DFT results

| formula | symmetry | case | theory | remark | result |
|---|---|---|---|---|---|
| bare Ir(111) | - | C atom (bonded to 2 H and 2 C; one of 5 alike) of intact adsorbed (1,5-cyclooctadiene)(ethylcyclopentadienyl)iridium, coverage 0.63 per nm² | RPBE ΔSCF on r2SCAN+rVV10 geometries | not checked against measurements; partly dissociated, with a bond stretched by over 18% | core-level C 1s binding-energy shift (relative to C bonded to 2 H and 2 C in gaseous Ir(EtCp)(cod), a mean over 5 such atoms, after adding the adsorbate-free surface's work function) -0.48 eV |
| bare Nb(110) substrate | - | ordered monolayer of the carboxylic acid C11H5F17O2 (R-COOH → RCOO* + ½ H2, R = 1H,1H,2H,2H-perfluorodecyl), packing density 3.72 molecules/nm², 2 per supercell | rev-vdW-DF2 | this kind of calculation missed its lab check; a carboxylate has bent over, and binds through its carbon too | height of the monolayer's topmost atom above that of the uncoated surface, excluding hydrogen atoms 15.6 Å |
| HfO2 | Pca21 | Y on Hf's site next to Zr on Hf's site, charge 0, spin 1/2, about C1 symmetry, nucleus: Zr with 7 O at 2.04 to 2.25 Å, part of the defect, 4.38 Å from the atom with the most spin | PBEsol on HSE06 geometries | the isotropic part is numerically unsure by about 3 MHz; the electron may be partly the host's own; the isotropic part lacks core polarization | isotropic ⁹¹Zr HFCC 0.48 MHz |
| (Sr,Mo)-codoped HfO2 in the non-polar Pbcn phase, with Sr on 6.25% and Mo on 6.25% of cation sites | - | no applied stress, one SQS realization with cell contents Hf28Sr2Mo2O64 | r2SCAN+rVV10 | - | V per cation 36.07 Å³ |
| bare (0001) surface of θ-TaN ending in an Ta layer | - | ordered monolayer of the phosphonic acid C10H6F17O3P (R-PO(OH)2 → RPO3H* + ½ H2, R = 1H,1H,2H,2H-perfluorodecyl), packing density 3.84 molecules/nm², 2 per supercell | rev-vdW-DF2 | not checked against measurements; the uncoated surface has a lower, rebuilt form; a head's P has sunk onto the metal, so it's no plain phosphonate; a packing that reacted further is lower, so the layer may not last; a proton has passed between the heads, so the equation gives their average form | average reaction energy per adsorbate (uncoated surface and gas as reference, negative = favourable) -4.03 eV; ΔE_rxn per unit area (vs uncoated surface + gas, negative if exothermic) -15.5 eV/nm² |
| the reaction TiF4* → TiF3* + F* on Al-terminated γ-TiAl(110) precovered with 6.6 C2H5 per nm² | - | 1.37 nm² cell | optB88-vdW//rev-vdW-DF2 | the same calculation in rev-vdW-DF2 missed its lab check on clean surfaces' barriers; the surface itself rearranges; the layer rearranges into a higher form than its reference, and a lower one may exist; may include a further rebuilding of the surface; any barrier to entering the layer is left out | apparent activation energy relative to the gas-phase reactant -0.04 eV |
| H_i in a-In-Sn-O (In:Sn = 5:1) | - | -1 charge, hydroxyl H on an O linked to In at 2.21, 2.24 Å, next O at 1.83 Å from H | r²SCAN | a learned potential made the glass; this method's wavenumbers just missed their lab check | O-H stretching frequency in the harmonic approximation 3366 cm^-1; O-H bond length 0.983 Å; q_Bader(H) 0.59 e |
| F_O defect in a-In-Ga-O (In/Ga = 1/5) | - | at the oxygen site with four gallium nearest neighbours at 1.89, 1.93, 2.06 and 2.28 Å prior to defect formation | DD-PBE0 | a learned potential made the glass; not checked against measurements; one site in one model; includes a lasting rearrangement of the glass | Fermi level, counted upwards from the conduction band minimum, at which the ion takes two electrons and parts into a neutral O vacancy and a distant ion (charge +1) 0.18 eV |